First-principles data

Formula  Space group  Case  Functional  Remark  Result
Nb4S3Se5  P3m1  -1.2% uniaxial strain along [1-100]  rVV10  -  electronic density of states near the Fermi level (within about 0.4 eV) 0.744 states/eV per atom; ΔE vs. the undeformed cell 1.150 meV/atom; uniaxial stress (tension positive) -1.490 GPa
monoclinic Rh2Cr  C2/m, #12  -  GGA-PBEsol  -  electronic density of states near the Fermi level (within about 0.4 eV) 1.157 states/eV per atom; largest local magnetic moment (spin contribution) 1.115 Bohr magnetons
tetragonal Co2NbSi2  I4/mmm, #139  -  HSE  -  electronic density of states near the Fermi level (within about 0.4 eV) 0.323 states/eV per atom; ω_max(Γ) of the simulation cell 559.5 cm-1
La2Lu3ZrGa4  C222  -  GGA-PBEsol  -  electronic density of states near the Fermi level (within about 0.4 eV) 0.940 states/eV per atom; Hill shear modulus 36.00 GPa; Young's modulus E in the Hill approximation 91.65 GPa; ω_max(Γ) of the simulation cell 224.4 cm-1; formation energy referenced to the I4/mmm phases of LaLu2Ga2 and LaZr2Ga2 18.04 meV/atom; Hill-averaged Poisson ratio 0.273
tetragonal Cd2SnSiBi4  I-4, #82  -  GGA-PBEsol  -  electronic density of states near the Fermi level (within about 0.4 eV) 0.152 states/eV per atom; Hill shear modulus 13.56 GPa; Young's modulus E in the Hill approximation 36.48 GPa; elastic constant C11 51.31 GPa; elastic constant C12 33.60 GPa; elastic constant C13 33.35 GPa
monoclinic Ga2Cu4Pt5Ni  C2/m, #12  -  HSE  -  electronic density of states near the Fermi level (within about 0.4 eV) 0.276 states/eV per atom; formation energy referenced to the Cmmm phases of Ni3Cu2Ga and Pt3Cu2Ga -7.349 meV/atom
tetragonal AlInSc2  P4/mmm, #123  -  MS-B86bl  -  electronic density of states near the Fermi level (within about 0.4 eV) 0.784 states/eV per atom
orthorhombic PbTiZrO2  Cmcm, #63  -  r2SCAN+rVV10  -  electronic density of states near the Fermi level (within about 0.4 eV) 0.451 states/eV per atom; spin polarisation near the Fermi level 57.45 %; largest local magnetic moment (spin contribution) 0.825 Bohr magnetons; formation energy referenced to the I4/mmm phases of Zr2PbO2 and Ti2PbO2 1.806 meV/atom
orthorhombic MoWTi2S2Se6  Pmm2, #25  +2% biaxial strain in the (010) plane  v2-sregTM  -  electronic density of states near the Fermi level (within about 0.4 eV) 0.555 states/eV per atom
Hf2ZrMoSe8  C2/m  -  BEEF-vdW  not the ground state  electronic density of states near the Fermi level (within about 0.4 eV) 0.501 states/eV per atom; largest local magnetic moment (spin contribution) 0.000 Bohr magnetons
orthorhombic PbW6Ge2P3  Cmm2, #35  -  r²SCAN  -  electronic density of states near the Fermi level (within about 0.4 eV) 0.438 states/eV per atom; ω_max(Γ) of the simulation cell 397.9 cm-1; formation energy referenced to the P4mm phases of W2GeP and W2PbP 82.35 meV/atom
monoclinic GaIn2Cu3Te6  Cm, #8  -  GGA-PBEsol  -  electronic density of states near the Fermi level (within about 0.4 eV) 0.165 states/eV per atom; Hill shear modulus 18.62 GPa; Young's modulus E in the Hill approximation 49.80 GPa; ω_max(Γ) of the simulation cell 219.9 cm-1; formation energy referenced to the R3m phases of CuGaTe2 and CuInTe2 0.173 meV/atom; Hill-averaged Poisson ratio 0.337
tetragonal Mg2AgRbSb2  P4mm, #99  -  GGA-PBEsol  -  electronic density of states near the Fermi level (within about 0.4 eV) 0.201 states/eV per atom
monoclinic MnTi7Ge4  C2/m, #12  -0.8% biaxial strain in the (001) plane  HSE  -  electronic density of states near the Fermi level (within about 0.4 eV) 0.516 states/eV per atom; ΔE vs. the undeformed cell 2.317 meV/atom; avg. in-plane stress (+ = tension) -3.118 GPa
orthorhombic Pt2CuRu3Zr3Sc3  Imm2, #44  -  rev-vdW-DF2  -  electronic density of states near the Fermi level (within about 0.4 eV) 0.604 states/eV per atom
PbGe3Si8  P3m1  -  r²SCAN  -  electronic density of states near the Fermi level (within about 0.4 eV) 0.090 states/eV per atom
monoclinic Zr2Hf2Se3S2Te3  Pm, #6  -  optPBE-vdW  -  electronic density of states near the Fermi level (within about 0.4 eV) 0.201 states/eV per atom
tetragonal RuLaSi  P4/nmm, #129  -  r²SCAN  -  electronic density of states near the Fermi level (within about 0.4 eV) 0.650 states/eV per atom; ω_max(Γ) of the simulation cell 356.6 cm-1
YIn2Sc3O6  C2/m  -  HISS  -  electronic density of states near the Fermi level (within about 0.4 eV) 0.243 states/eV per atom; formation energy referenced to the R-3m phases of YScO2 and InScO2 18.09 meV/atom
orthorhombic TiC  Immm, #71  on the lattice of TiB  HSE  -  electronic density of states near the Fermi level (within about 0.4 eV) 0.100 states/eV per atom
SrCaLa4C2Sn2  I4/mmm  -  r²SCAN  -  electronic density of states near the Fermi level (within about 0.4 eV) 0.289 states/eV per atom; ω_max(Γ) of the simulation cell 426.7 cm-1
tetragonal PdHf2Sb3  P-4m2, #115  -  HSE  -  electronic density of states near the Fermi level (within about 0.4 eV) 0.392 states/eV per atom
orthorhombic PtSrSiGe2  Fmm2, #42  -  HSEsol  -  electronic density of states near the Fermi level (within about 0.4 eV) 0.269 states/eV per atom; formation energy referenced to the I4mm phases of SrPtGe3 and SrPtSi3 9.650 meV/atom
trigonal Nb2HfTe6  P-31m, #162  -  rVV10  -  electronic density of states near the Fermi level (within about 0.4 eV) 0.626 states/eV per atom; Hill shear modulus 21.45 GPa; Young's modulus E in the Hill approximation 53.28 GPa; ω_max(Γ) of the simulation cell 217.6 cm-1; formation energy referenced to the P-3m1 phases of HfTe2 and NbTe2 22.27 meV/atom; Hill-averaged Poisson ratio 0.242